{"formula": "bare Ru(0001) vs. methylated amorphous SiO2 standing in for SiOCH, σ(Si-CH3) = 2.8 nm⁻², σ(OH) = 1.4 nm⁻²", "case": "initial uptake of (ethylcyclopentadienyl)(pyrrolyl)ruthenium after the inhibitor acetylacetone (enol) (100 Pa; a full layer wherever it stays), under 10 Pa of precursor", "xc": "transition-state theory on rev-vdW-DF2//r²SCAN+rVV10 (no better than guessing on published processes)", "remark": "this method missed its lab check on sticking probabilities; first steps on ideal surfaces, not a film's selectivity; one patch of a glass that a learned potential made; the slab may have a lower form; this approach missed its lab check on selectivity; uptake on Ru(0001) is rough", "log10 of the uptake rate ratio of Ru(0001) to SiOCH at 150 °C": -6.3, "log10 of the uptake rate ratio of Ru(0001) to SiOCH at 250 °C": -6.0, "log10 of the uptake rate ratio of Ru(0001) to SiOCH at 350 °C": -5.7}